{"compound": "SnPd6La(2 0 1)", "space_group": "P4/mmm, #123", "method": "RPBE", "remark": "on (201), nearest to La and Pd", "ΔE‡(CO2* dissociation, RPBE) [eV]": 1.39, "activation barrier Ea for dissociating gaseous CO2 on the surface, calculated with the RPBE functional [eV]": 0.66, "DFT-RPBE energy of side-by-side CO2 dissociation products [eV]": 0.21, "DFT-RPBE transition state energy for dissociative chemisorption of CO2 [eV]": 0.66}
{"compound": "Li2FeCr3O8", "space_group": "C2/m", "system": "(001) surface", "method": "RPBE", "remark": "on (001), nearest to Fe", "ΔE‡(CO2* dissociation, RPBE) [eV]": 1.33, "activation barrier Ea for dissociating gaseous CO2 on the surface, calculated with the RPBE functional [eV]": 1.09, "DFT-RPBE energy of side-by-side CO2 dissociation products [eV]": 0.72, "DFT-RPBE transition state energy for dissociative chemisorption of CO2 [eV]": 1.09}